First-principles data

NiMn₂O₄ (No. 8) by r2SCAN+U → total magnetic moment per atom 0.86 μB/atom [measured: NiMn2O4 (Fd-3m): saturation moment per atom = 0.0943 μB (cation distribution parameter y = 0.80)]
CuRuO₃ (No. 161) by DFT (r2SCAN) → total magnetic moment per atom 0.60 μB/atom
Fe₃Ni₃Sb₄ (No. 10) by r2SCAN+rVV10 (remark: the magnetic order is undecided) → total magnetic moment per atom 0.78 μB/atom
Ga₂GeSb (No. 156) by r2SCAN+rVV10 → total magnetic moment per atom 0.00 μB/atom
Ca₃RhBi₃ (No. 12) by DFT (r2SCAN) → total magnetic moment per atom 0.00 μB/atom
Sc2HfSi (C2/m) by DFT (r2SCAN) (remark: the magnetic order is undecided) → total magnetic moment per atom 0.00 μB/atom
GeMoO₄ (No. 113) by DFT (r2SCAN) → total magnetic moment per atom 0.00 μB/atom
SrTiNb2N5 (Amm2) by DFT (r2SCAN) → total magnetic moment per atom 0.00 μB/atom
ZrTa₂Ge₃ (No. 62) by DFT (r2SCAN) → total magnetic moment per atom 0.00 μB/atom
Y₃MoN₅ (No. 62) by DFT (r2SCAN) → total magnetic moment per atom 0.00 μB/atom
Y₂TiO₃(O₂)₂ (No. 19) by r2SCAN+rVV10 → total magnetic moment per atom 0.00 μB/atom
α-RbN3 (I4/mcm) by DFT (r2SCAN) → total magnetic moment per atom 0.00 μB/atom